Crystal	Symmetry	Method	Remark	Highest phonon wavenumber at q = 0 (without LO–TO splitting) [cm-1]
Fe2Al	No. 164	PBEsol	without LO-TO splitting	339
Cd2SnO4	No. 70	MACE-MPA-0 (machine-learned potential)	without LO-TO splitting	638